Computed values

1. *H$_2$O → *OH + *H on (CH$_3$)$_3$CN*-precovered Mo(110), 2.9 (CH$_3$)$_3$CN* nm⁻², lateral cell area: 1.75 nm²: r2SCAN+rVV10//rev-vdW-DF2 (remark: the same calculation in rev-vdW-DF2 missed its lab check on clean surfaces' barriers; any barrier to entering the layer is left out) transition-state level on the energy profile, with the gas-phase reactant as zero -0.26 eV
2. amorphous In-Ga-Zn oxide (In:Ga:Zn = 1:3:2), Zn atom (neighbours O at 1.94, 1.95 and 2.05 Å; H at 1.76 Å; nearest metal Zn at 2.62 Å; 1.76 Å from the defect) at an O vacancy holding two H (charge +2; as one H on metal and a hydroxyl; the missing O was bonded to 1 Ga and 3 Zn; nearest metals Zn at 1.8 Å, Zn at 1.9 Å, Ga at 2.2 Å, Zn at 2.9 Å and Ga at 3.3 Å): LAK on r2SCAN geometries (remark: such values missed their lab check; a learned potential made the glass; the sign means little, as η is near 1) nuclear quadrupole coupling constant C_Q of ⁶⁷Zn -17.0 MHz, η (EFG) 0.91
3. thermal ALD of Cu on Cu(111) from Cu(dmap)2, then CH3CH(CH3)OH, doses: 10 Pa for 2 s then 100 Pa for 10 s, with 5 s purges, dmap: 1-dimethylamino-2-propoxide: a mean-field microkinetic model on RPBE//rev-vdW-DF2 (worse than guessing on published processes) (remark: this model missed its lab check; deposition by the precursor itself is probably false at low temperatures; the precursor already loosens a ligand as it lands; the model has no sink for the precursor's carbon, so any that stays limits growth; no growth of Cu; that may be false, as this functional puts deposition too far uphill) net growth per cycle of copper at a deposition temperature of 100 °C 0.00 atoms/nm², net growth per cycle of copper at a deposition temperature of 200 °C 0.00 atoms/nm², net growth per cycle of copper at a deposition temperature of 300 °C 0.00 atoms/nm², net growth per cycle of copper at a deposition temperature of 400 °C 0.00 atoms/nm²
4. hexagonal gallium mononitride, Cr$_{Ga}$ center, -1 charge state, spin-2, near-C_3v symmetry: DD-PBE0 on HSE06 geometries summed spin population Σρ(Cr) 3.58 electrons, summed spin population Σρ(Ga) 0.17 electrons, summed spin population Σρ(N) 0.25 electrons